Computed values

amorphous Si3N4 with 4.3 NH2 and 4.3 NH per nm², reaction [C6H5S]* + MoCl5 → Cl* + [C6H5S]MoCl4 at a full inhibitor layer of benzenethiol (bound by PhSH + NH2* → C6H5S* + NH3; 3.4 per nm²), less one molecule per cell,, 1.16 nm² cell, gas at 10 Pa by transition-state theory on optB88-vdW//r²SCAN+rVV10 (remark: not checked against measurements; from a constrained structure, not a true saddle; its edge-sharing tetrahedra may be unusually reactive; its electronic state is in doubt; one patch of a glass that a learned potential made; the slab has a lower form; with estimated vibrations) -> log10 of the site-normalized net reaction rate in s⁻¹ at 250 °C, with competing channels neglected -9.8, log10 of the site-normalized net reaction rate in s⁻¹ at 400 °C, with competing channels neglected -8.1, log10 of the site-normalized net reaction rate in s⁻¹ at 550 °C, with competing channels neglected -7.0
amorphous SiO2 with 4.1 OH/nm², reaction C2F3O2* + H* → CF3COOH at a full inhibitor layer of CF3COOH (bound by CF3COOH + OH* → C2O2F3* + H2O; 3.4 per nm²), in-plane cell area 1.45 nm² by transition-state theory on optB88-vdW//r²SCAN+rVV10 (remark: r2SCAN+rVV10 missed its lab check on layers' densities and losses; a lower path may exist; one patch of a glass that a learned potential made; the adsorbed product is no minimum; the loss may only thin the layer; the products lie above the transition state; the slab has a lower form) -> log10 of the site-normalized net reaction rate in s⁻¹ at 150 °C, with competing channels neglected 3.5, log10 of the site-normalized net reaction rate in s⁻¹ at 250 °C, with competing channels neglected 6.3, log10 of the site-normalized net reaction rate in s⁻¹ at 350 °C, with competing channels neglected 8.0, log10 of the site-normalized net reaction rate in s⁻¹ at 450 °C, with competing channels neglected 8.9
bare W(110), reaction [S]* + SiH3(NiPr2) → NiPr2* + [S]SiH3 (SiH3(NiPr2) = (diisopropylamino)silane) at a full inhibitor layer of butanethiol (bound by BuSH → C4H9* + S* + ½ H2; 2.7 per nm²), 1.48 nm² cell, gas at 10 Pa by transition-state theory on rev-vdW-DF2//r²SCAN+rVV10 (remark: not checked against measurements; from a constrained structure, not a true saddle; the final products' energy is unknown; with estimated vibrations) -> log10 of the site-normalized net reaction rate in s⁻¹ at 150 °C, with competing channels neglected -38.2, log10 of the site-normalized net reaction rate in s⁻¹ at 250 °C, with competing channels neglected -31.1, log10 of the site-normalized net reaction rate in s⁻¹ at 350 °C, with competing channels neglected -26.3
amorphous Al2O3 with 7.2 OH/nm², reaction C2H3O2* + H2 → AcOH + H* at a full inhibitor layer of acetic acid (bound by AcOH + OH* → C2H3O2* + H2O; 5.4 per nm²), 1.11 nm² supercell, gas pressure 10 Pa by transition-state theory on HSE06-D3(BJ)//r²SCAN+rVV10 (remark: r2SCAN+rVV10 missed its lab check on layers' densities and losses; one patch of a glass that a learned potential made; the loss may only thin the layer; the reference surface relaxed to a lower form; the slab has a lower form) -> log10 of the site-normalized net reaction rate in s⁻¹ at 150 °C, with competing channels neglected -14.2, log10 of the site-normalized net reaction rate in s⁻¹ at 250 °C, with competing channels neglected -10.6, log10 of the site-normalized net reaction rate in s⁻¹ at 350 °C, with competing channels neglected -8.5, log10 of the site-normalized net reaction rate in s⁻¹ at 450 °C, with competing channels neglected -7.0
bare Ru(0001), reaction Ru(tmm)(CO)3 → C7H5O3Ru* + H* (by C-H scission; Ru(tmm)(CO)3 = tricarbonyl(trimethylenemethane)ruthenium) at a full inhibitor layer of ethanol (bound by EtOH → C2H5O* + ½ H2; 5.7 per nm²), less one molecule per cell,, 1.57 nm² cell, gas at 10 Pa by transition-state theory on r²SCAN+rVV10 (remark: not checked against measurements; no path to this product was searched; the inhibitors move aside, over an unknown barrier; with estimated vibrations) -> log10 of the site-normalized net reaction rate in s⁻¹ at 150 °C, with competing channels neglected -3.2, log10 of the site-normalized net reaction rate in s⁻¹ at 250 °C, with competing channels neglected -2.8, log10 of the site-normalized net reaction rate in s⁻¹ at 350 °C, with competing channels neglected -2.5
amorphous HfO2 with 6.7 OH/nm², reaction GaMe3 → GaMe2* + Me* (GaMe3 = trimethylgallium), 1.19 nm² supercell, gas pressure 10 Pa by transition-state theory on r²SCAN+rVV10 (remark: this method missed its lab check on sticking probabilities; one patch of a glass that a learned potential made; the product can fall back, so it assumes a further step that takes 1 s; with estimated vibrations) -> log10 of the site-normalized net reaction rate in s⁻¹ at 150 °C, with competing channels neglected -4.2, log10 of the site-normalized net reaction rate in s⁻¹ at 250 °C, with competing channels neglected -6.2, log10 of the site-normalized net reaction rate in s⁻¹ at 350 °C, with competing channels neglected -7.6, log10 of the site-normalized net reaction rate in s⁻¹ at 450 °C, with competing channels neglected -8.6
amorphous WO3 with 4.1 OH per nm² (a model of tungsten's native oxide), carrying the product of O-H* + MoO2Cl2 → O-MoO2Cl* + HCl, reaction MoO2Cl* + H2 → (MoO2Cl·H2)* (with its H-H bond parted), 1.46 nm² supercell, gas pressure 10 Pa by transition-state theory on optB88-vdW//r²SCAN+rVV10 (remark: not checked against measurements; a spin crossing wasn't calculated; one patch of a glass that a learned potential made; the path was followed in a higher electronic state; the precursor's own reaction is doubtful; the product can fall back, so it assumes a further step that takes 1 s; with estimated vibrations) -> log10 of the site-normalized net reaction rate in s⁻¹ at 150 °C, with competing channels neglected -18.1, log10 of the site-normalized net reaction rate in s⁻¹ at 250 °C, with competing channels neglected -14.2, log10 of the site-normalized net reaction rate in s⁻¹ at 350 °C, with competing channels neglected -12.6, log10 of the site-normalized net reaction rate in s⁻¹ at 450 °C, with competing channels neglected -12.3